Computed values

Within rev-vdW-DF2//r2SCAN+rVV10, the etch step (*NH)2(*O)SiF + HF(g) + HF(g) → (*NH)2SiF2 + *OH + HF(g) (HF breaking the Si-O back bond, with a second HF as the proton's relay; NH in place of two of the site's O neighbours) on low-cristobalite SiO2(101) carrying 4.9 single silanol (≡Si–OH) sites per nm² (computational cell spanning 1.63 nm² in the surface plane) (remark: r2SCAN+rVV10 missed its lab check on barriers; a higher saddle may lie on the way; the saddle covers only a later part of the step) is found to have an activation barrier (from the adsorbed state) of 1.92 eV and a transition-state energy (relative to the separated reactants) of 0.58 eV.